First-principles data

Within r2SCAN, a 2D form of Sn₂CO₂ (+1.5% biaxial strain in its plane) is found to have an elastic strain energy of 3.624 meV atom⁻¹ and a mean in-plane stress (σxx + σyy)/2 (negative in compression) of 1.735 N/m.
TiSi₂O₆ (space group C2) (+0.75% biaxial strain in the (001) plane) was studied in PET-MAD-S 1.6 (machine-learned potential), where its elastic strain energy equals 0.338 meV atom⁻¹ and its mean in-plane stress (negative in compression) equals 0.498 GPa.
Within AM05, Ga₂CS (space group R3m) (-2% uniaxial strain along [0001]) is found to have an elastic strain energy of 2.701 meV atom⁻¹ and a σ_uniaxial (tensile > 0) of -2.907 GPa.
Within MACE-MPA-0 (machine-learned potential), Ti₃Ta₃Al₂C₄ (space group P3̄m1) (-0.8% biaxial strain in the (11-20) plane) is found to have an elastic strain energy of 2.113 meV atom⁻¹ and a mean in-plane stress (negative in compression) of -3.322 GPa.